Calculated properties

an adlayer of Cp on Ru(0001), 1.02 nm² cell
functional: optB88-vdW//rev-vdW-DF2
remark: not checked against measurements
mean formation energy per adsorbate at 1.0 per nm², against CH4(g) and H2(g): 3.68 eV
mean formation energy per adsorbate at 2.0 per nm², against CH4(g) and H2(g): 3.77 eV
mean formation energy per adsorbate at 2.9 per nm², against CH4(g) and H2(g): 3.95 eV
mean formation energy per adsorbate at 3.9 per nm², against CH4(g) and H2(g): 4.21 eV